Computed values

At the r2SCAN+rVV10 level, NaMoRe2O6 (space group P-1) shows a cell volume per atom of 12.4 Å3/atom.
At the r²SCAN level, GdRuO3 (space group Pnma) shows a cell volume per atom of 11.7 Å3/atom.
According to r²SCAN, As5 Ca3 In1 W1 (space group No. 6) has a cell volume per atom of 25.3 Å3/atom.
At the r2SCAN+rVV10 level, Sb2 Se5 Si1 (space group No. 12) shows a cell volume per atom of 27.7 Å3/atom.
According to r2SCAN+rVV10, Au2CmBr5 (space group Pmmn) has a cell volume per atom of 29.6 Å3/atom.
At the r2SCAN+rVV10 level, I2 O1 W1 (space group No. 59) shows a cell volume per atom of 28.4 Å3/atom.
At the r²SCAN level, C1 Co1 La1 (space group No. 123) shows a cell volume per atom of 17.9 Å3/atom.
According to r²SCAN, Ca3 Cu1 O4 (space group No. 47) has a cell volume per atom of 12.8 Å3/atom.
According to r²SCAN, SrSnO2 (space group Pca21) has a cell volume per atom of 18.6 Å3/atom.
At the r²SCAN level, B38 Ba7 O6 (space group No. 148) shows a cell volume per atom of 11.1 Å3/atom.
At the r²SCAN level, Co1 Mn3 Ni4 (space group No. 12) shows a cell volume per atom of 11.7 Å3/atom.
At the r²SCAN level, As1 Ca1 Cu1 (space group No. 129) shows a cell volume per atom of 19.3 Å3/atom.